Simulation summary

Q: What does r2SCAN+rVV10 give for triclinic ordered Al₂Ge₄.₅Si₀.₅O₁₃ [No. 2]?
A: The bulk modulus B0 is 260 GPa.

Q: What does r2SCAN meta-GGA give for tetragonal GaBe₂PN₄ [No. 121]?
A: The bulk modulus B0 is 229 GPa.

Task: estimate the r2SCAN meta-GGA result for MnPd15PS15 [P1].
Answer: bulk modulus B0 119 GPa

Q: What does r2SCAN+rVV10 give for monoclinic AlSc₂₂GdTe₁₂S₂₄ [No. 6]?
A: The bulk modulus B0 is 56 GPa.